First-principles data

With GGA-PBEsol, we obtain for a (010)-oriented iron(II) niobate surface (C2/m) (5.6 Å thick) a net magnetization of 0.44 Bohr magnetons per atom.

Calculations on I substituting for S (site 2 of 3) in As2S5 (C2/c) (1 in 20) with DFT-LDA (remark: doubtful) yield a cell spin magnetic moment of 0.403 μ_B and a maximum local spin moment of 0.057 μ_B.

With HISS, we obtain for the (100) surface of ScIn3GaN5 (scandium indium gallium nitride) (Imm2) (5.2 Å thick) (remark: doubtful: the cells may differ in a second way, such as a distortion that only some of them made, so their differences needn't come from the stated change) an ionization potential (IP) of 5.08 eV.

With AM05, we obtain for a neutral copper vacancy (site 2 of 5) in AuCu7Sn8 intermetallic (P2/m) (simulation box of 32 atoms) a density of electronic states g(E) within roughly 0.4 eV on either side of the Fermi level of 0.346 states/eV per atom.

With r2SCAN meta-GGA, we obtain for the (100) surface of Na3VBr6 (sodium vanadium bromide) (C2) (6.7 Å thick) (remark: doubtful: the cells may differ in a second way, such as a distortion that only some of them made, so their differences needn't come from the stated change) an electron affinity (EA) of 5.10 eV.

With optPBE-vdW, we obtain for Se substituting for Bi in Sc2SbBi (Pbcm) (1 in 8) (remark: doubtful: it includes the strain energy of another functional's geometry) an energy of substitution of -1.70 eV.

With rSCAN, we obtain for a neutral scandium-on-aluminum antisite in Mg3Sc4Al intermetallic (P4/mmm) (simulation box of 32 atoms) a density of electronic states g(E) within roughly 0.4 eV on either side of the Fermi level of 0.994 states/eV per atom.

With HSE06 hybrid DFT, we obtain for the (100) surface of Ag2H2F5 (Immm) (5.3 Å film) (remark: doubtful: it includes the strain energy of another functional's geometry) a specific surface energy of 0.20 J m⁻².

Calculations on a neutral aluminum-on-scandium antisite in Sc2Zn3Al intermetallic (P6_3/mmc) (36-atom host supercell, chemical potentials taken from the elemental phases) with r2SCAN meta-GGA yield a formation energy E_f of 1.15 eV.

With r2SCAN meta-GGA, we obtain for a neutral Ca vacancy in Ca2Au4Ga3Sn (P-4m2) (30-atom cell, from the pure elements) a formation energy E_f of 3.21 eV.

Calculations on a (001)-oriented HgRb2GeSe4 surface (I-42m) (13.8 Å thick) with DFT-LDA yield a work function of 5.33 eV.

Calculations on Zn2WO4 (zinc tungsten oxide) (C2/c) with SOGGA (remark: doubtful: it includes the strain energy of another functional's geometry) yield an E_form of -1.56 eV per atom.

With GGA-PBEsol, we obtain for SrPdIn intermetallic (P-62m) an atomic volume of 24.0 Å3/atom.

With r2SCAN+rVV10, we obtain for bismuth substituting for titanium in SnB2TiO6 (R-3) (1-in-4 replacement) a cell spin magnetic moment of 1 μ_B and a maximum local spin moment of 0.215 μ_B.

Calculations on the (110) surface of LaYGa2 intermetallic (P4/mmm) (10.2 Å thick) with r2SCAN meta-GGA yield a mean nearest-neighbor separation of 3.101 Å, a z_max − z_min of the slab's atomic positions of 8.060 Å and a minimum interatomic distance of 3.030 Å.

With r2SCAN+SOC, we obtain for NbRh intermetallic (P2/m) a density of electronic states g(E) within roughly 0.4 eV on either side of the Fermi level of 0.924 states/eV per atom.